Computed values

1. TiNb$_{3}$Co$_{8}$ [#156], neutral Co-site vacancy (V$_\text{Co}$) (site 2 of 4), 36-atom cell, from the pure elements: PET-OMat-S (machine-learned potential) formation energy 2.03 eV
2. UAs [#225], neutral U-site vacancy (V$_\text{U}$), 32-atom cell, As-rich: MACE-MPA-0 (machine-learned potential) formation energy 0.95 eV
3. Rb$_{4}$KH$_{5}$ [#166], neutral H-site vacancy (V$_\text{H}$) (site 2 of 3), 40-atom cell, from the pure elements: LDA (remark: doubtful: it includes the strain energy of another functional's geometry) formation energy 0.78 eV
4. MgZn$_{3}$SeTe$_{3}$ [#25], neutral Te-site vacancy (V$_\text{Te}$) (next to 4 Zn), 32-atom cell, from the pure elements: HSE06 formation energy 3.40 eV
5. Cd5ZnSe4Te2 [Cm], neutral Te vacancy (next to 2 Cd and 2 Zn), 36-atom cell, from the pure elements: SOGGA (remark: doubtful: it includes the strain energy of another functional's geometry) formation energy 2.65 eV
6. Ca$_{2}$SnS$_{4}$ [#40], neutral Sn-site vacancy (V$_\text{Sn}$), 28-atom cell, from the pure elements: r2SCAN formation energy 3.65 eV
7. Ca$_{2}$Pt$_{3}$PdGe$_{4}$ [#115], neutral Ge-site vacancy (V$_\text{Ge}$) (site 1 of 3), 30-atom cell, from the pure elements: PBEsol (remark: doubtful: it relaxed to a cell whose proportions differ from the given one's by over 8%) formation energy 1.47 eV
8. Zn$_{7}$S$_{6}$Te [#160], neutral S-site vacancy (V$_\text{S}$) (site 4 of 6), 42-atom cell, from the pure elements: r²SCAN+D3(BJ)-ATM+SOC (remark: doubtful: it includes the strain energy of another functional's geometry) formation energy 4.40 eV
9. ZrPd$_{14}$Au [#123], neutral Pd-site vacancy (V$_\text{Pd}$) (site 1 of 5), 32-atom cell, from the pure elements: r²SCAN+SOC (remark: doubtful: it includes the strain energy of another functional's geometry) formation energy 1.71 eV
10. C$_{2}$BiO$_{3}$ [#12], neutral O-site vacancy (V$_\text{O}$) (5-fold site), 36-atom cell, from the pure elements: MACE-MPA-0+D3(BJ) (machine-learned potential) formation energy 3.51 eV
11. Na$_{2}$RhF$_{6}$ [#162], neutral H interstitial defect (H$_\text{i}$), 27-atom cell, from the pure elements: r2SCAN (remark: doubtful) formation energy -1.13 eV
12. SrCaZn$_{2}$As$_{3}$ [#2], neutral As-site vacancy (V$_\text{As}$) (7-fold site), 28-atom cell, from the pure elements: PET-OMat-S+D3(BJ) (machine-learned potential) formation energy 2.64 eV
13. Sr$_{2}$PtZn$_{7}$ [#115], neutral Zn-site vacancy (V$_\text{Zn}$) (site 5 of 5), 30-atom cell, from the pure elements: r2SCAN formation energy 0.47 eV
14. Ga6P3As2Sb [Pmm2], neutral P vacancy (site 3 of 3), 24-atom cell, from the pure elements: LDA (remark: doubtful: it includes the strain energy of another functional's geometry) formation energy 2.70 eV
15. Sc$_{3}$Ru$_{3}$Ge$_{2}$Si [#189], neutral Ru-site vacancy (V$_\text{Ru}$), 27-atom cell, from the pure elements: PBEsol formation energy 2.40 eV
16. Ga$_{8}$P$_{3}$As$_{5}$ [#160], neutral P-on-Ga antisite defect (P$_\text{Ga}$) (site 5 of 8), 48-atom cell, from the pure elements: HSE06 (remark: doubtful: it includes the strain energy of another functional's geometry) formation energy 3.19 eV
17. Ta3Nb3W2C4 [P3m1], neutral Ta vacancy (site 2 of 3), 48-atom cell, from the pure elements: rev-vdW-DF2 (remark: doubtful: it includes the strain energy of another functional's geometry) formation energy 4.65 eV
18. BiSF [#62], neutral F self-interstitial (F$_\text{i}$), 24-atom cell, from the pure elements: SevenNet-l3i5+D3(BJ) (machine-learned potential) formation energy -1.01 eV
19. Ta$_{2}$PtAl$_{3}$ [#166], neutral Pt-on-Ta antisite defect (Pt$_\text{Ta}$), 24-atom cell, from the pure elements: PBEsol formation energy 0.57 eV
20. Ta$_{7}$NbC$_{8}$ [#10], neutral C-site vacancy (V$_\text{C}$) (site 3 of 4), 32-atom cell, from the pure elements: r2SCAN formation energy 0.77 eV
21. LaIrZn [#62], neutral Zn-site vacancy (V$_\text{Zn}$), 24-atom cell, from the pure elements: r2SCAN formation energy 1.40 eV
22. Ta$_{2}$WMoN$_{4}$ [#10], neutral Ta-site vacancy (V$_\text{Ta}$) (site 2 of 2), 32-atom cell, from the pure elements: PET-OMat-S (machine-learned potential) formation energy 2.30 eV
23. Cs$_{2}$RbGaF$_{6}$ [#225], neutral Rb-site vacancy (V$_\text{Rb}$), 40-atom cell, from the pure elements: PBEsol formation energy 6.02 eV
24. Pd5Al6 [C2/m], neutral Pd-on-Al antisite (13-fold site), 33-atom cell, Al-rich: PBEsol formation energy 2.46 eV